We ran LAK on cubic NiZnSb in #216 (remark: not checked against measurements) and found that its ρ₀λ product (constant mean free path approximation) is 9.91 ×10⁻¹⁶ Ω m².
When Si3Ge (space group P-4m2) with 4.17% of the Si atoms replaced by In (1.5×10²¹ cm⁻³) (ordered alloy, periodic array of neutral dopants, site beside 2 Si and 2 Ge, at the undoped r2SCAN lattice, site symmetry mm2, no spin-orbit coupling) is calculated with r²SCAN (remark: not checked against measurements; another form is close in energy, and other methods may prefer it; the mass is rough, as the band is strongly mixed), the carrier group velocity at the Fermi surface divided by that of the pristine host band, corrected for the array's zone folding is 0.98.
When Hf diffusing by the vacancy mechanism in tetragonal CuAl2 in #140 (Al-site substitutional–vacancy pair, vacancy also on the Al site) is calculated with RPBE on r2SCAN geometries (remark: not checked against measurements; activation energies built on it missed their lab check), the migration barrier within the (110) plane is 1.59 eV, the upper limit on the migration energy for diffusion in all three dimensions is 2.62 eV and the highest transition-state energy among the impurity hops, referenced to the ground-state impurity–vacancy complex is 1.56 eV.
When the reaction HfCp2Cl2 → Hf(C5H5)2Cl* + Cl* (HfCp2Cl2 = dichlorobis(cyclopentadienyl)hafnium) on amorphous HfO2 with 6.7 OH per nm² (1.19 nm² cell, gas at 10 Pa) is calculated with transition-state theory on rev-vdW-DF2//r2SCAN+rVV10 (remark: this method missed its lab check on sticking probabilities; a lower path may exist; one patch of a glass that a learned potential made; the product can fall back, so it assumes a further step that takes 1 s), the log₁₀ of the net reaction rate per surface site (s⁻¹) at 150 °C, side reactions ignored is -2.8, the log₁₀ of the net reaction rate per surface site (s⁻¹) at 250 °C, side reactions ignored is -5.1, the log₁₀ of the net reaction rate per surface site (s⁻¹) at 350 °C, side reactions ignored is -6.7 and the log₁₀ of the net reaction rate per surface site (s⁻¹) at 450 °C, side reactions ignored is -7.8.
When ZnO in P63mc (wurtzite structure, in shear on (11-22) along [11-2-3], other stresses relaxed) is calculated with r²SCAN, the d(Zn–O) of the most stretched bond at shear strain γ = 0% is 1.982 Å, the d(Zn–O) of the most stretched bond at shear strain γ = 1.4% is 1.981 Å, the d(Zn–O) of the most stretched bond at shear strain γ = 3.5% is 1.982 Å, the d(Zn–O) of the most stretched bond at shear strain γ = 7% is 1.985 Å, the d(Zn–O) of the most stretched bond at shear strain γ = 10.5% is 1.989 Å and the d(Zn–O) of the most stretched bond at shear strain γ = 14% is 1.995 Å.
When the decomposition of chemisorbed or physisorbed SiHF3 to surface-bound SiF3 and H on Co/Si-terminated CoSi(100) is calculated with RPBE//rev-vdW-DF2, the barrier height from the adsorbed reactant to the transition state is 0.18 eV and the transition-state energy relative to the gas-phase reactant is -0.42 eV.
We ran ωB97M-V/SMD//B3LYP-D4 on the third intermediate in the aqueous cleavage of the Si-F bond of SiF3-F by HO2⁻ (keeping its O-O bond) (3 further explicit waters, etchant at 1 mol/L, associative path; at this point: adduct) and found that its Si(central)–F(leaving) Wiberg index is 0.52, its IAO partial charge of the central Si is 1.99 e and its IAO partial charge of the leaving fluorine atom is -0.64 e.
When an O atom (bonded to 2 In and 2 Ga at 1.89 to 2.21 Å) in amorphous InGaO_x (In/Ga = 1/1) (defect-free quenched configuration #3) is calculated with HSE06 on r2SCAN geometries (remark: such values missed their lab check; a learned potential made the glass; the sign means little, as η is near 1), the C_Q(¹⁷O) is 0.92 MHz.
When one V atom on free-standing pristine monolayer 1H-WS2 is calculated with RPBE on r2SCAN+rVV10 geometries (remark: the same calculation in r2SCAN+rVV10 missed its lab check; a lower state that displaces an atom of the sheet isn't counted), the E_ads at the most favorable site, referenced to the isolated atom, positive for binding is 1.55 eV.
When the reaction [C5H7O2]* + Ru(EtCp)(dmpd) → dmpd* + [C5H7O2]Ru(EtCp)* (Ru(EtCp)(dmpd) = (2,4-dimethylpentadienyl)(ethylcyclopentadienyl)ruthenium) at a full inhibitor layer of acetylacetone (enol) (bound by Hacac → C5H7O2* + ½ H2; 3.4 per nm²) on clean (100) surface of TiN (in-plane cell area 1.78 nm²) is calculated with r2SCAN+rVV10 (remark: not checked against measurements; from a constrained structure, not a true saddle), the energy of the transition state with respect to the separated reactants is 5.95 eV.
We ran rev-vdW-DF2//r2SCAN+rVV10 on the reaction O-H* + Ru(EtCp)(dmpd) → O-Ru(EtCp)* + Hdmpd (Ru(EtCp)(dmpd) = (2,4-dimethylpentadienyl)(ethylcyclopentadienyl)ruthenium) at a full inhibitor layer of acetic acid (bound by AcOH + OH* → C2H3O2* + H2O; 3.4 per nm²) on amorphous SiO2 with 4.1 OH per nm² (1.45 nm² cell) (remark: not checked against measurements; crowded by its periodic images; from a constrained structure, not a true saddle; one patch of a glass that a learned potential made; the slab has a lower form) and found that its reaction barrier from the adsorbed state is 1.78 eV.
We ran rev-vdW-DF2 on the (CH3)3CN adsorbate layer on the mixed Mo–Si termination of tetragonal MoSi2(110) (slab cell with a surface area of 1.25 nm²) (remark: not checked against measurements; a forced packing, past saturation) and found that its average formation energy ΔE_form per adsorbed species at 4.0 adsorbates/nm², with gaseous CH4, NH3 and H2 as references is 2.27 eV.
We ran HSE06 on r2SCAN geometries on an O atom (bonded to 3 In at 2.02 to 2.20 Å) in non-crystalline In–Ga–Zn oxide with [In]:[Ga]:[Zn] = 4:1:1 (defect-free quenched configuration #1) (remark: such values missed their lab check; a learned potential made the glass) and found that its C_Q(¹⁷O) is 5.77 MHz.
When the band of the Ga-H stretch of GaH bonded to three N (9 modes per cell) on GaN(0001), with H on three in four of the top Ga atoms (1.0 nm² per periodic cell) is calculated with PBEsol (remark: not checked against measurements; the slab has an unscreened polarization field; rough, from few k-points), the sum of the two in-plane components of the infrared intensity per cell is 3.4 km/mol.
We ran ωB97M-V/SMD//B3LYP-D4 on the aqueous cleavage of the Si-O bond of Si(OH)2-O in the ring Si(OH)2O(SiH2O)4 (a cluster model of SiO2) by H3PO4 (3 additional explicit water molecules, 1 M etchant, associative mechanism) (remark: this method missed its lab check) and found that its activation free energy at 25 °C (largest rise from the reactants or any earlier minimum) is 64.5 kJ/mol, its log10 of the per-bond transition state theory rate in s⁻¹ at 25 °C in 1 M etchant is 1.5 and its log k2 (Eyring, per bond, k2 in M⁻¹ s⁻¹, 25 °C, infinite dilution) is 1.5.
When substitutional Ru solute on the Al site at a coherent (111) twin boundary in cubic Al in #225 (relative to the bulk site) is calculated with PBEsol on rescaled r2SCAN geometries (VASP) (remark: not checked against measurements; the reference site may not be converged), the relative energy of the site with local hexagonal stacking at a distance of 0.0 Å from the middle of the fault is 0.021 eV, the site energy at 2.3 Å from the fault center (cubic stacking) is 0.203 eV and the site energy at 4.6 Å from the fault center (cubic stacking) is -0.014 eV.
When H3PO4-mediated Si–N bond hydrolysis in Si(NH2)3–NHCH3 (SiCN cluster model) in water (3 additional explicit water molecules, 1 M etchant, associative mechanism) is calculated with r2SCAN-D4/SMD//B3LYP-D4 (remark: this method missed its lab check), the Gibbs free energy change from the separated reactants to the product complex at 25 °C is -155.0 kJ/mol.
When the decomposition of surface-bound RuF4 to surface-bound RuF3 and fluorine adatom on Ru(0001) is calculated with r2SCAN+rVV10//rev-vdW-DF2 (remark: the same calculation in rev-vdW-DF2 missed its lab check), the barrier height from the adsorbed reactant to the transition state is 0.31 eV.
When hexagonal ScRuGe in #189 (structure optimized with r2SCAN) is calculated with r2SCAN + spin-orbit coupling + Boltzmann transport with a constant mean free path (remark: the same calculation in r2SCAN missed its lab check; the mean Hall coefficient's sign depends on the scattering that is assumed; so anisotropic that a polycrystal's value can lie far from the mean; numerically unsure, as it hardly conducts in one direction), the ordinary low-field Hall coefficient RH for B ∥ a at 295 K (negative for electrons) is -8.06 ×10⁻¹⁰ m³/C, the ordinary Hall coefficient R0 in the low-field limit (T = 295 K, H ∥ c, negative for electrons) is 1.38 ×10⁻¹⁰ m³/C and the direction-averaged ordinary low-field Hall coefficient RH at 295 K (negative for electrons) is -4.91 ×10⁻¹⁰ m³/C.
We ran r²SCAN on silicon-doped ZrO2 in the polar Pca2_1 phase, Si on 6.25% of cation sites ((001) film, -3% biaxial strain, Zr30Si2O64 SQS cell, homogeneous polarization switching via Pbcm with O crossing the cation planes) (remark: the same calculation in r2SCAN+rVV10 missed its lab check; real films switch at far lower fields) and found that its forward-switching intrinsic Ec, from the steepest gradient of the energy–polarization path is 24.1 MV/cm and its intrinsic Ec from the steepest slope of the path (backward) is 24.0 MV/cm.
When an In atom (neighbours O at 2.12, 2.12, 2.19 and 2.20 Å; H at 1.81 Å; nearest metal Zn at 3.21 Å; 1.81 Å from the defect) at an O vacancy holding two H (charge 0; as two H on metals; the missing O was bonded to 3 Ga; nearest metals Ga at 1.6 Å, Ga at 2.1 Å, Ga at 2.8 Å, Ga at 2.9 Å and Zn at 3.3 Å) in melt-quenched amorphous InGaZnO4 (quench rate 3 K/ps) is calculated with HSE06 on r2SCAN geometries (remark: such values missed their lab check, which had only other elements; a learned potential made the glass; includes a lasting rearrangement of the glass), the ¹¹⁵In nuclear quadrupole coupling constant (C_Q) is 226 MHz and the EFG tensor asymmetry is 0.75.
When the point defect Cu(C) in 4H-SiC (polytype 4H, site C(k), defect charge +3, Cu off-site after relaxation, defect density 1e20 cm^-3, scattering by free carriers excluded, direction-averaged) is calculated with r2SCAN + T-matrix and Boltzmann transport (remark: this method missed its lab check on dopants that give free carriers; the defect's scattering is probably a little low; may not be converged in the phonon mesh), the loss of lattice thermal conductivity (LTC) at 300 K is 66 % and the thermal resistivity increment ΔW (300 K) is 4.4 m K/kW.
When the reaction TaF5(g) + 5/2 [AlH(CH3)2]2(g) → Ta(s) + 1/2 Al(CH3)3(g) + 4 Al(CH3)2F(g) + 1/2 Al(CH3)F2(g) + 5/2 H2(g) is calculated with ωB97M-V with measured sublimation enthalpies (remark: this method missed its lab check), the enthalpy change of the reaction at 298 K is -0.75 eV.
We ran rev-vdW-DF2 + harmonic transition-state theory on inward transport of atomic boron at the CoSi2 (111) facet terminated by silicon (B areal density 2.0 nm⁻², from the energetically preferred site in the top 2.58 Å to that 2.58–5.16 Å below the surface) (remark: not checked against measurements; the thin clean slab is slightly more stable with its upper planes slid; metastable, as a structure with a displaced host atom lies over 1 eV lower) and found that its common logarithm of the first-order rate constant (s⁻¹) at 200 °C is 7.9, its common logarithm of the first-order rate constant (s⁻¹) at 300 °C is 8.9 and its common logarithm of the first-order rate constant (s⁻¹) at 400 °C is 9.5.